DFT results

According to r²SCAN+rVV10, Fe(C4H4N8)(SCN)2·2H2O [P-1] has a Pugh's ductility index (B/G) of 1.75, a longitudinal speed of sound of 5.01 km s⁻¹, a transverse wave speed cT of 2.86 km s⁻¹, a Debye sound velocity vD of 3.17 km s⁻¹, a T_Debye of 426 K and a minimal lattice thermal conductivity (k_min) of 1.2 W/mK.
According to DFT (r2SCAN), V5Si [Cmmm] (remark: metallic, and in good metals electrons carry most of the heat) has a Pugh's ductility index (B/G) of 2.56, a longitudinal speed of sound of 6.81 km s⁻¹, a transverse wave speed cT of 3.45 km s⁻¹, a Debye sound velocity vD of 3.87 km s⁻¹, a T_Debye of 489 K and a minimal lattice thermal conductivity (k_min) of 1.4 W/mK.
According to DFT (r2SCAN), Mo15Se19 [P63/m] (remark: metallic, and in good metals electrons carry most of the heat) has a Pugh's ductility index (B/G) of 2.00, a longitudinal speed of sound of 3.13 km s⁻¹, a transverse wave speed cT of 1.72 km s⁻¹, a Debye sound velocity vD of 1.91 km s⁻¹, a T_Debye of 200 K and a minimal lattice thermal conductivity (k_min) of 0.45 W/mK.
According to DFT (r2SCAN), CaSnO3 [Imma] has a Pugh's ductility index (B/G) of 2.07, a longitudinal speed of sound of 7.10 km s⁻¹, a transverse wave speed cT of 3.85 km s⁻¹, a Debye sound velocity vD of 4.29 km s⁻¹, a T_Debye of 551 K and a minimal lattice thermal conductivity (k_min) of 1.5 W/mK. Measurements on CaSnO3 (orthorhombic, Pnma) find a longitudinal speed of sound of 6.97 km/s (polycrystal) and a transverse speed of sound of 4.02 km/s (polycrystal).
According to r²SCAN+rVV10, TiTaTe4 [C2/m] (remark: metallic, and in good metals electrons carry most of the heat) has a Pugh's ductility index (B/G) of 1.42, a longitudinal speed of sound of 2.91 km s⁻¹, a transverse wave speed cT of 1.75 km s⁻¹, a Debye sound velocity vD of 1.94 km s⁻¹, a T_Debye of 192 K and a minimal lattice thermal conductivity (k_min) of 0.39 W/mK.
According to DFT (r2SCAN), Sc6MoO12 [R-3] has a Pugh's ductility index (B/G) of 2.24, a longitudinal speed of sound of 8.14 km s⁻¹, a transverse wave speed cT of 4.30 km s⁻¹, a Debye sound velocity vD of 4.81 km s⁻¹, a T_Debye of 638 K and a minimal lattice thermal conductivity (k_min) of 1.9 W/mK.
At the r²SCAN+U level, YFe2O4 [C2/m] shows a Pugh's ductility index (B/G) of 2.59, a longitudinal speed of sound of 6.97 km s⁻¹, a transverse wave speed cT of 3.52 km s⁻¹, a Debye sound velocity vD of 3.95 km s⁻¹, a T_Debye of 505 K and a minimal lattice thermal conductivity (k_min) of 1.4 W/mK.
According to DFT (r2SCAN), Zr3Ni6Al2 [Im-3m] (remark: metallic, and in good metals electrons carry most of the heat) has a Pugh's ductility index (B/G) of 1.93, a longitudinal speed of sound of 6.07 km s⁻¹, a transverse wave speed cT of 3.36 km s⁻¹, a Debye sound velocity vD of 3.74 km s⁻¹, a T_Debye of 460 K and a minimal lattice thermal conductivity (k_min) of 1.2 W/mK.
At the DFT (r2SCAN) level, Sc6CrO12 [R-3] shows a Pugh's ductility index (B/G) of 3.61, a longitudinal speed of sound of 7.74 km s⁻¹, a transverse wave speed cT of 3.48 km s⁻¹, a Debye sound velocity vD of 3.92 km s⁻¹, a T_Debye of 526 K and a minimal lattice thermal conductivity (k_min) of 1.7 W/mK.
At the DFT (r2SCAN) level, AgAu4ZnAl2 [R-3m] (remark: metallic, and in good metals electrons carry most of the heat) shows a Pugh's ductility index (B/G) of 6.82, a longitudinal speed of sound of 3.52 km s⁻¹, a transverse wave speed cT of 1.23 km s⁻¹, a Debye sound velocity vD of 1.40 km s⁻¹, a T_Debye of 165 K and a minimal lattice thermal conductivity (k_min) of 0.52 W/mK.
According to DFT (r2SCAN), HfMnB4 [P6/mmm] (remark: metallic, and in good metals electrons carry most of the heat) has a Pugh's ductility index (B/G) of 1.12, a longitudinal speed of sound of 7.60 km s⁻¹, a transverse wave speed cT of 4.85 km s⁻¹, a Debye sound velocity vD of 5.33 km s⁻¹, a T_Debye of 767 K and a minimal lattice thermal conductivity (k_min) of 2.2 W/mK.
According to DFT (r2SCAN), Ni4Sb3Se5 [R3] (remark: metallic, and in good metals electrons carry most of the heat) has a Pugh's ductility index (B/G) of 1.92, a longitudinal speed of sound of 4.69 km s⁻¹, a transverse wave speed cT of 2.60 km s⁻¹, a Debye sound velocity vD of 2.89 km s⁻¹, a T_Debye of 326 K and a minimal lattice thermal conductivity (k_min) of 0.79 W/mK.